Simulation summary

| Crystal | Case | Functional | Remark | Lower bound on the imaginary frequency of the transition state [cm⁻¹] |
|---|---|---|---|---|
| α-cristobalite SiO$_{2}$(101) with a single-silanol density of 4.9 nm⁻² | reaction O-AlMeCl* + N2H4 → O-AlCl(NHNH2)* + CH4 (co-reactant's ligand exchange; following O-H* + AlMe2Cl → O-AlMeCl* + CH4; the grafted Al is bonded to one O and one OH of the surface), computational cell spanning 1.63 nm^2 | r2SCAN+rVV10 | - | 548 |
| Si$_{0.5}$Ge$_{0.5}$(100)-2×1 with one H saturating the dangling bond of each dimer atom | etch step (*Ge)(*Si)Ge(OH)2 + H2O(g) + H2O(g) → (*Ge)Ge(OH)3 + *SiH + H2O(g) (H2O breaking the Ge-Si back bond, with a second H2O as the proton's relay; once the site has reacted with 1 H2O), at the Ge coordinated before reaction to two O (1.79, 1.80 Å), one Si (2.40 Å) and one Ge (2.44 Å), the 2.40 Å bond breaking, 1.22 nm² cell | r2SCAN+rVV10 | one random arrangement of the alloy | 835 |
| otherwise bare GaP(110) surface | reaction AsH2* → AsH* + H* (decomposition of an adsorbed fragment; the group's H moves to a surface P atom that is three or more bonds from its site, and its As atom bonds to a surface P atom that is three or more bonds from its site) at two bonded surface atoms (Ga-AsH2 and P-H), computational cell spanning 1.25 nm^2 | r2SCAN+rVV10 | the saddle may be that of another motion; so low a frequency is only rough | 115 |
| β-Si$_{3}$N$_{4}$(0001) surface with 6.0 Cl atoms and 6.0 NH groups per nm² | etch step (*N)2(*NH)SiCl + HF(g) + H2O(g) → (*N)2(*NH)SiF + HCl(g) + H2O(g) (HF replacing Cl, with H2O as the proton's relay), lateral cell size: 1.50 nm² | r2SCAN+rVV10 | so low a frequency is only rough | 155 |